Computed values

At the r²SCAN level, tetragonal Ba2Zn3GaAl4 (P-4m2, No. 115) shows a field gradient Vzz (Ba) of 3.52 ×10²¹ V/m², a field gradient's asymmetry (Ba) of 0.79, a quadrupole coupling size (Ba) of 20.1 MHz, a highest NQR line (Ba) of 11.0 MHz, a field gradient Vzz (Ga) of -6.12 ×10²¹ V/m² and a field gradient's asymmetry (Ga) of 0.00. According to r²SCAN, YSc2Ga4 (I4/mmm) has a nearest neighbours (Ga–Ga) of 2.61 Å, a nearest neighbours (Sc–Ga) of 2.89 Å and a nearest neighbours (Y–Ga) of 2.96 Å. According to r²SCAN+rVV10, the 193Ir Mössbauer spectrum of Ti3IrSe8 (R-3m) has an isomer shift against Ir metal (Ir) of -1.16 mm/s. At the r²SCAN shifted to the HSE06 gap level, rhombohedral KCa2AtO6 (R3, No. 146) shows a refractive index at long wavelengths of 1.85, an electronic permittivity of 3.41, a refractive index at 589 nm of 1.90, a birefringence at long wavelengths of 0.013, a birefringence at 589 nm of 0.013 and a Abbe number of 17.